WRe<sub>16</sub>OsAs<sub>42</sub> (tungsten rhenium osmium arsenide) in Cm by HSE06 hybrid DFT -> calculated band gap 0.00 eV
HgZn<sub>2</sub>Be<sub>2</sub>S<sub>5</sub> (mercury zinc beryllium sulfide) in Cmc2<sub>1</sub> by HSE06 hybrid DFT -> calculated least direct gap 3.37 eV
Ca<sub>10</sub>(AsO<sub>4</sub>)<sub>6</sub>(O<sub>2</sub>) in P1 by derived from HSE06, and from the study of self-trapping (r2SCAN+rVV10, with the carrier's self-interaction removed), with any spin-orbit correction -> calculated band gap, with any spin-orbit shift, less the depth of the self-trapped hole's level 1.26 eV
BaLa<sub>3</sub>Cu<sub>20</sub>Au<sub>4</sub> intermetallic in Pm by DFT (PBEsol) -> formation energy -0.18 eV/atom
Zn<sub>8</sub>Be<sub>8</sub>Ge<sub>16</sub>PN<sub>31</sub> in P1 by B3LYP -> calculated band gap 3.38 eV
ordered RuSe<sub>0.25</sub>S<sub>1.75</sub> in R3 by the study of doping limits (r2SCAN, against HSE06's band edges) -> p-type doping limit above the valence-band top -0.32 eV, n-type doping limit below the conduction-band bottom -1.31 eV
AlTi<sub>2</sub>Nb<sub>26</sub>S<sub>48</sub> (aluminum titanium niobium sulfide) in P-31m, (0001) facet by r2SCAN meta-GGA -> surface energy 0.59 J/m2
Cs<sub>6</sub>Ag<sub>3</sub>Ta<sub>2</sub>SbTe<sub>8</sub>Se<sub>4</sub> in Fddd, neutral missing Ag atom (VAg) by r2SCAN+rVV10 -> change of the net moment by a vacancy 0.83 μB
LaNiSi2 in Cmcm by revTPSS -> calculated band gap 0.00 eV
1T-TiTe2 in P-3m1 by r2SCAN+rVV10 -> formation energy -0.83 eV/atom; vs experimental value: formation enthalpy -50.9 kcal/mol
Gd<sub>15</sub>CuSi<sub>8</sub>O<sub>40</sub> in P1 by r2SCAN meta-GGA (remark: the magnetic order is undecided) -> net magnetic moment 0.30 μB/atom
ordered Cu<sub>2</sub>TeBr<sub>0.5</sub>Cl<sub>0.5</sub> in I-42m by r2SCAN meta-GGA -> shear modulus 14 GPa, Young's modulus 40 GPa